Computed values

Q: What does DFT-r2SCAN give for Zr5SiSb3 (P63/mcm)?
A: The imaginary dielectric function ε_2 (interband only) at 3 eV is 14 and the imaginary dielectric function ε_2 (interband only) at 5 eV is 12.

Q: What does DFT-r2SCAN give for SnGaSr (P-6m2)?
A: The imaginary dielectric function ε_2 (interband only) at 0.5 eV is 1.2, the imaginary dielectric function ε_2 (interband only) at 0.75 eV is 25, the imaginary dielectric function ε_2 (interband only) at 1 eV is 15, the imaginary dielectric function ε_2 (interband only) at 1.25 eV is 9.3, the imaginary dielectric function ε_2 (interband only) at 1.5 eV is 9.9 and the imaginary dielectric function ε_2 (interband only) at 2 eV is 12.

Task: estimate the DFT-r2SCAN result for TiZr3Sc3N8 (R-3m).
Answer: imaginary dielectric function ε_2 (interband only) at 0.5 eV 1.2, imaginary dielectric function ε_2 (interband only) at 0.75 eV 0.32, imaginary dielectric function ε_2 (interband only) at 1 eV 0.13, imaginary dielectric function ε_2 (interband only) at 1.25 eV 0.84, imaginary dielectric function ε_2 (interband only) at 1.5 eV 1.4 and imaginary dielectric function ε_2 (interband only) at 2 eV 0.72

Q: What does DFT-r2SCAN give for Zn12Dy (I4/mmm)?
A: The imaginary dielectric function ε_2 (interband only) at 3 eV is 19 and the imaginary dielectric function ε_2 (interband only) at 5 eV is 4.7.

Q: What does DFT-r2SCAN give for Mn2BaGe2 (I4/mmm)?
A: The imaginary dielectric function ε_2 (interband only) at 0.5 eV is 16, the imaginary dielectric function ε_2 (interband only) at 0.75 eV is 13, the imaginary dielectric function ε_2 (interband only) at 1 eV is 12, the imaginary dielectric function ε_2 (interband only) at 1.25 eV is 13, the imaginary dielectric function ε_2 (interband only) at 1.5 eV is 16 and the imaginary dielectric function ε_2 (interband only) at 2 eV is 20.

Task: estimate the DFT-r2SCAN result for Ir4TaMg3 (P4/mmm).
Answer: imaginary dielectric function ε_2 (interband only) at 0.5 eV 21, imaginary dielectric function ε_2 (interband only) at 0.75 eV 14, imaginary dielectric function ε_2 (interband only) at 1 eV 19, imaginary dielectric function ε_2 (interband only) at 1.25 eV 22, imaginary dielectric function ε_2 (interband only) at 1.5 eV 22 and imaginary dielectric function ε_2 (interband only) at 2 eV 21

Q: What does DFT-r2SCAN give for Rh3Ti5 (P4/mmm)?
A: The imaginary dielectric function ε_2 (interband only) at 0.5 eV is 65, the imaginary dielectric function ε_2 (interband only) at 0.75 eV is 49, the imaginary dielectric function ε_2 (interband only) at 1 eV is 47, the imaginary dielectric function ε_2 (interband only) at 1.25 eV is 37, the imaginary dielectric function ε_2 (interband only) at 1.5 eV is 27 and the imaginary dielectric function ε_2 (interband only) at 2 eV is 29.

Q: What does DFT-r2SCAN give for Mg4Pd3Pt (R-3m)?
A: The imaginary dielectric function ε_2 (interband only) at 0.5 eV is 122, the imaginary dielectric function ε_2 (interband only) at 0.75 eV is 28, the imaginary dielectric function ε_2 (interband only) at 1 eV is 14, the imaginary dielectric function ε_2 (interband only) at 1.25 eV is 9.9, the imaginary dielectric function ε_2 (interband only) at 1.5 eV is 10 and the imaginary dielectric function ε_2 (interband only) at 2 eV is 9.4.